Calculated properties

Formula  Space group  Case  Functional  Remark  Result
In6GaSn2  C2/m  (001) slab, 10.1 Å thick film  GGA-PBEsol  -  calculated band gap Eg 0.0 eV
Pd11PtAl4  Amm2  -  r²SCAN  doubtful: it includes the strain energy of another functional's geometry  E_form -0.6 eV per atom
ZrBr2I2  P-1  -  r2SCAN+D3(BJ)  -  a-axis lattice constant 7.025 Å; b 7.121 Å; unit-cell parameter c 7.936 Å
B2 PdAl  Pm-3m  Si dopant on a Pd site (Si_Pd), 1-in-16 replacement  optB86b-vdW  -  electronic density of states near the Fermi level (within about 0.4 eV) 0.299 states/eV per atom
β-Ge3N4  P63/m  Ni substituting for Ge, 4.17% Ni  LDA  -  net spin magnetisation per cell 4 μB; highest spin moment of any atom 1.678 μB
Zr6RuTe2  P31m  P dopant on a Te site (P_Te), 1-in-6 replacement  r²SCAN  -  substitution energy E_sub -0.9 eV
MnFePtAl3  I4/mmm  -  r²SCAN  -  net spin moment 0.9 μ_B/atom
Sc3Ru2Cu  P4/mmm  -  GGA-PBEsol  -  lowest zone-center optical phonon frequency (negative if imaginary) 95.13 1/cm
PdNi2B  Cmcm  (001) slab, 13.3 Å thick film  optB88-vdW  -  electron work function 4.1 eV
Nb5Au  Cmmm  (100) slab, 6.9 Å thick film  r²SCAN  -  electronic density of states near the Fermi level (within about 0.2 eV) 1.208 states/eV per atom
Ca3FeN3  Cmcm  -  vdW-DF-cx  -  net spin moment 0.4 μ_B/atom
TiV3O8  Immm  -  PET-OMat-S (machine-learned potential)  -  mixing enthalpy with respect to P42/mnm VO2 and P42/mnm TiO2 10.41 meV atom⁻¹